Calculated properties

| compound | system | method | Hirshfeld net atomic charge of the reacting hydrogen in the activated complex [e] | position of the slab's highest filled level on the vacuum scale following the reaction and release of any volatile product [eV] | post-reaction slab LUMO (vs. vacuum, any volatile product removed) [eV] | outward dipole of the supercell after the reaction and removal of any gaseous by-product, minus that of the pre-reaction surface [e Å] |
|---|---|---|---|---|---|---|
| OH-terminated α-cristobalite SiO2(101) with 4.9 OH nm⁻² as single silanols | reaction OH* + phenol → OPh* + H2O (surface group's replacement), cell area 1.63 nm² | r2SCAN+rVV10 | 0.13 | -6.24 | -1.43 | 0.21 |